First-principles data

According to transition-state theory on optB88-vdW//r²SCAN+rVV10, the reaction [C4H9S]* + Hf(NEtMe)4 → NEtMe* + [C4H9S]Hf(NEtMe)3 (Hf(NEtMe)4 = tetrakis(ethylmethylamido)hafnium) at a full inhibitor layer of butanethiol (bound by BuSH → C4H9S* + ½ H2; 6.1 per nm²) on clean W(110) surface (1.48 nm² cell, gas at 10 Pa) (remark: not checked against measurements; an inhibitor lifts off the surface, over an unknown barrier; from a constrained structure, not a true saddle; the final products' energy is unknown; with estimated vibrations) has a log10 of the site-normalized net reaction rate in s⁻¹ at 150 °C, with competing channels neglected of -108.3, a log10 of the site-normalized net reaction rate in s⁻¹ at 250 °C, with competing channels neglected of -89.0 and a log10 of the site-normalized net reaction rate in s⁻¹ at 350 °C, with competing channels neglected of -75.8.
At the transition-state theory on r²SCAN+rVV10 level, the reaction [C4H9S]* + Si(NCO)4 → NCO* + [C4H9S]Si(NCO)3 at a full inhibitor layer of butanethiol (bound by BuSH → C4H9S* + ½ H2; 6.1 per nm²) on clean Cu(111) surface (1.48 nm² cell, gas at 10 Pa) (remark: not checked against measurements; a surface atom is drawn up, over an unknown barrier; an inhibitor lifts off the surface, over an unknown barrier; from a constrained structure, not a true saddle; the final products' energy is unknown; with estimated vibrations) shows a log10 of the site-normalized net reaction rate in s⁻¹ at 150 °C, with competing channels neglected of -50.4, a log10 of the site-normalized net reaction rate in s⁻¹ at 250 °C, with competing channels neglected of -41.2 and a log10 of the site-normalized net reaction rate in s⁻¹ at 350 °C, with competing channels neglected of -34.9.
At the transition-state theory on optB88-vdW//r²SCAN+rVV10 level, the reaction MoO2(acac)* + H2 → MoHO(OH)(acac)* on amorphous Si3N4 with 4.3 NH2 and 4.3 NH per nm², carrying the product of N-H* + MoO2(acac)2 → N-MoO2(acac)* + Hacac (2.33 nm² cell, gas at 10 Pa) (remark: not checked against measurements; its edge-sharing tetrahedra may be unusually reactive; one patch of a glass that a learned potential made; the precursor's own reaction is doubtful; the product can fall back, so it assumes a further step that takes 1 s; the reference surface relaxed to a lower form; the slab has a lower form; with estimated vibrations) shows a log10 of the site-normalized net reaction rate in s⁻¹ at 150 °C, with competing channels neglected of -18.9, a log10 of the site-normalized net reaction rate in s⁻¹ at 250 °C, with competing channels neglected of -17.5, a log10 of the site-normalized net reaction rate in s⁻¹ at 350 °C, with competing channels neglected of -16.5 and a log10 of the site-normalized net reaction rate in s⁻¹ at 450 °C, with competing channels neglected of -15.8.
At the transition-state theory on rev-vdW-DF2//r²SCAN+rVV10 level, the reaction HfCl4 → HfCl3* + Cl* at a full inhibitor layer of aniline (bound by aniline → C6H6N* + ½ H2; 2.4 per nm²) on clean Ta(110) surface (1.23 nm² cell, gas at 10 Pa) (remark: not checked against measurements; an unconfirmed saddle; the product can fall back, so it assumes a further step that takes 1 s; with estimated vibrations) shows a log10 of the site-normalized net reaction rate in s⁻¹ at 150 °C, with competing channels neglected of -6.7, a log10 of the site-normalized net reaction rate in s⁻¹ at 250 °C, with competing channels neglected of -8.0 and a log10 of the site-normalized net reaction rate in s⁻¹ at 350 °C, with competing channels neglected of -8.8.
At the transition-state theory on optB88-vdW//r²SCAN+rVV10 level, the reaction HfCl4 → HfCl3* + Cl* at a full inhibitor layer of acetic acid (bound by AcOH → C2H3O2* + ½ H2; 5.2 per nm²) on bare cubic TaN(100), distorted (1.54 nm² cell, gas at 10 Pa) (remark: not checked against measurements; its electronic state is in doubt; the ideal slab's distortion is peculiar to this cell; the product can fall back, so it assumes a further step that takes 1 s; with estimated vibrations) shows a log10 of the site-normalized net reaction rate in s⁻¹ at 150 °C, with competing channels neglected of -29.7, a log10 of the site-normalized net reaction rate in s⁻¹ at 250 °C, with competing channels neglected of -26.8 and a log10 of the site-normalized net reaction rate in s⁻¹ at 350 °C, with competing channels neglected of -24.7.
According to transition-state theory on r²SCAN+rVV10, the reaction [C4H9S]* + TiBr4 → Br* + [C4H9S]TiBr3 at a full inhibitor layer of butanethiol (bound by BuSH → C4H9S* + ½ H2; 5.6 per nm²) on bare TiN(100) slab (1.78 nm² cell, gas at 10 Pa) (remark: not checked against measurements; a higher saddle may lie on the way; from a constrained structure, not a true saddle; other bonds change too; the reference layer relaxed to a lower form; the top may be a constrained point on the way into the layer; with estimated vibrations) has a log10 of the site-normalized net reaction rate in s⁻¹ at 250 °C, with competing channels neglected of -24.3, a log10 of the site-normalized net reaction rate in s⁻¹ at 400 °C, with competing channels neglected of -19.1 and a log10 of the site-normalized net reaction rate in s⁻¹ at 550 °C, with competing channels neglected of -15.8.
According to transition-state theory on r²SCAN+rVV10, the reaction Hf(NMe2)4 → HfC8H24N4(H)* (in which the surface's O-H bond parts, with what it took from the surface in brackets; Hf(NMe2)4 = tetrakis(dimethylamido)hafnium) at a full inhibitor layer of dichlorodimethylsilane (bound by SiMe2Cl2 + H* → SiC2H6Cl* + HCl; 3.3 per nm²) on amorphous HfO$_{2}$ with 6.7 OH/nm² (1.19 nm² cell, gas at 10 Pa) (remark: not checked against measurements; one patch of a glass that a learned potential made; the product can fall back, so it assumes a further step that takes 1 s; with estimated vibrations) has a log10 of the site-normalized net reaction rate in s⁻¹ at 150 °C, with competing channels neglected of -17.8, a log10 of the site-normalized net reaction rate in s⁻¹ at 250 °C, with competing channels neglected of -18.4 and a log10 of the site-normalized net reaction rate in s⁻¹ at 350 °C, with competing channels neglected of -18.8.
At the transition-state theory on optB88-vdW//r²SCAN+rVV10 level, the reaction MoO2(acac)2 → MoO(acac)2* + O* (MoO2(acac)2 = bis(acetylacetonato)dioxomolybdenum) on clean Ru(0001) surface (1.57 nm² cell, gas at 10 Pa) (remark: r2SCAN+rVV10 missed its lab check on sticking probabilities; a bond of the adsorbed molecule is much longer than in the gas; an unconfirmed saddle; other bonds change too; the product can fall back, so it assumes a further step that takes 1 s; with estimated vibrations) shows a log10 of the site-normalized net reaction rate in s⁻¹ at 150 °C, with competing channels neglected of 1.4, a log10 of the site-normalized net reaction rate in s⁻¹ at 250 °C, with competing channels neglected of 1.2, a log10 of the site-normalized net reaction rate in s⁻¹ at 350 °C, with competing channels neglected of 1.0 and a log10 of the site-normalized net reaction rate in s⁻¹ at 450 °C, with competing channels neglected of 0.9.
At the transition-state theory on r²SCAN+rVV10 level, the reaction Ru(tmm)(CO)3 → C7H5O3Ru* + H* (by C-H scission, on the surface's metal atoms; Ru(tmm)(CO)3 = tricarbonyl(trimethylenemethane)ruthenium) on Mo(110), with half a layer of O in threefold hollows (2×1) (1.12 nm² cell, gas at 10 Pa) (remark: this method missed its lab check on sticking probabilities; a lower, reacted state exists; assumes that the H is carried off; the saddle may be that of another motion) shows a log10 of the site-normalized net reaction rate in s⁻¹ at 150 °C, with competing channels neglected of -1.6, a log10 of the site-normalized net reaction rate in s⁻¹ at 250 °C, with competing channels neglected of -1.5, a log10 of the site-normalized net reaction rate in s⁻¹ at 350 °C, with competing channels neglected of -1.4 and a log10 of the site-normalized net reaction rate in s⁻¹ at 450 °C, with competing channels neglected of -1.3.
At the transition-state theory on r²SCAN+rVV10 level, the reaction O-H* + RuCpEt(CO)2 → O-RuEt(CO)2* + CpH (RuCpEt(CO)2 = dicarbonyl(cyclopentadienyl)(ethyl)ruthenium) on (0001) surface of wurtzite CoO bearing 5.7 bridging OH groups per square nanometre, representing cobalt native oxide (1.40 nm² cell, gas at 10 Pa) (remark: this method missed its lab check on sticking probabilities) shows a log10 of the site-normalized net reaction rate in s⁻¹ at 150 °C, with competing channels neglected of -6.8, a log10 of the site-normalized net reaction rate in s⁻¹ at 250 °C, with competing channels neglected of -5.9, a log10 of the site-normalized net reaction rate in s⁻¹ at 350 °C, with competing channels neglected of -5.2 and a log10 of the site-normalized net reaction rate in s⁻¹ at 450 °C, with competing channels neglected of -4.8.
According to transition-state theory on r²SCAN+rVV10, the reaction MoCl5 → MoCl4* + Cl* at a full inhibitor layer of (dimethylamino)trimethylsilane (bound by SiMe3(NMe2) → SiC4H12N* + CH3*; 1.1 per nm²) on bare WC(0001) with an outermost W layer (0.88 nm² cell, gas at 10 Pa) (remark: not checked against measurements; an upper limit; other bonds change too; with estimated vibrations) has a log10 of the site-normalized net reaction rate in s⁻¹ at 250 °C, with competing channels neglected of 4.1, a log10 of the site-normalized net reaction rate in s⁻¹ at 400 °C, with competing channels neglected of 4.1 and a log10 of the site-normalized net reaction rate in s⁻¹ at 550 °C, with competing channels neglected of 4.0.
At the transition-state theory on optB88-vdW//r²SCAN+rVV10 level, the reaction [C2H3O2]* + MoCl5 → Cl* + [C2H3O2]MoCl4 at a full inhibitor layer of acetic acid (bound by AcOH + OH* → C2H3O2* + H2O; 3.4 per nm²), less one molecule per cell, on amorphous WO$_{3}$, OH coverage 4.1 nm⁻² (native WOx model) (1.46 nm² cell, gas at 10 Pa) (remark: not checked against measurements; from a constrained structure, not a true saddle; one patch of a glass that a learned potential made; with estimated vibrations) shows a log10 of the site-normalized net reaction rate in s⁻¹ at 250 °C, with competing channels neglected of -2.1, a log10 of the site-normalized net reaction rate in s⁻¹ at 400 °C, with competing channels neglected of -1.8 and a log10 of the site-normalized net reaction rate in s⁻¹ at 550 °C, with competing channels neglected of -1.5.
According to transition-state theory on rev-vdW-DF2//r²SCAN+rVV10, the reaction [C6H6N]* + GaCl3 → Cl* + [C6H6N]GaCl2 at a full inhibitor layer of aniline (bound by aniline + OH* → C6H6N* + H2O; 4.5 per nm²) on amorphous Al2O3 with 7.2 OH per nm² (1.11 nm² cell, gas at 10 Pa) (remark: not checked against measurements; an unconfirmed saddle; one patch of a glass that a learned potential made; the slab has a lower form; with estimated vibrations) has a log10 of the site-normalized net reaction rate in s⁻¹ at 150 °C, with competing channels neglected of -17.9, a log10 of the site-normalized net reaction rate in s⁻¹ at 250 °C, with competing channels neglected of -14.9 and a log10 of the site-normalized net reaction rate in s⁻¹ at 350 °C, with competing channels neglected of -12.9.
According to transition-state theory on HSE06-D3(BJ)//r²SCAN+rVV10, the reaction N-H* + Hf(NMe2)4 → N-Hf(NMe2)3* + HNMe2 (Hf(NMe2)4 = tetrakis(dimethylamido)hafnium) at a full inhibitor layer of (dimethylamino)trimethylsilane (bound by SiMe3(NMe2) + H* → SiC3H9* + C2H7N; 2.5 per nm²), less one molecule per cell, on amorphous Si2N2O with 1.7 NH2, 3.4 OH and 3.4 NH per nm² (1.18 nm² cell, gas at 10 Pa) (remark: not checked against measurements; its edge-sharing tetrahedra may be unusually reactive; one patch of a glass that a learned potential made; the slab has a lower form; with estimated vibrations) has a log10 of the site-normalized net reaction rate in s⁻¹ at 150 °C, with competing channels neglected of -17.4, a log10 of the site-normalized net reaction rate in s⁻¹ at 250 °C, with competing channels neglected of -15.8 and a log10 of the site-normalized net reaction rate in s⁻¹ at 350 °C, with competing channels neglected of -14.8.
At the transition-state theory on r²SCAN+rVV10 level, the reaction C6H6N* + H* → aniline at a full inhibitor layer of aniline (bound by aniline + OH* → C6H6N* + H2O; 3.3 per nm²) on hydroxyl-covered hexagonal La$_{2}$O$_{3}$(0001) (OH coverage 10.0 nm⁻²) (1.20 nm² cell) (remark: this method missed its lab check on layers' densities and losses; other bonds change too; the loss may only thin the layer; the slab has a lower form; the surface has many forms, and lower ones may exist) shows a log10 of the site-normalized net reaction rate in s⁻¹ at 150 °C, with competing channels neglected of 1.8, a log10 of the site-normalized net reaction rate in s⁻¹ at 250 °C, with competing channels neglected of 5.0, a log10 of the site-normalized net reaction rate in s⁻¹ at 350 °C, with competing channels neglected of 7.0 and a log10 of the site-normalized net reaction rate in s⁻¹ at 450 °C, with competing channels neglected of 8.3.
According to transition-state theory on rev-vdW-DF2//r²SCAN+rVV10, the reaction CoCp(CO)2 → Co(C5H5)(CO)* + CO (CoCp(CO)2 = dicarbonyl(cyclopentadienyl)cobalt) at a full inhibitor layer of (dimethylamino)trimethylsilane (bound by SiMe3(NMe2) + H* → SiC3H9* + C2H7N; 2.8 per nm²), less one molecule per cell, on amorphous SiO$_{2}$ with 4.1 OH/nm² (1.45 nm² cell, gas at 10 Pa) (remark: not checked against measurements; no saddle was found; one patch of a glass that a learned potential made; the products lie above the transition state; the slab has a lower form; with estimated vibrations) has a log10 of the site-normalized net reaction rate in s⁻¹ at 150 °C, with competing channels neglected of -19.4, a log10 of the site-normalized net reaction rate in s⁻¹ at 250 °C, with competing channels neglected of -15.7 and a log10 of the site-normalized net reaction rate in s⁻¹ at 350 °C, with competing channels neglected of -13.1.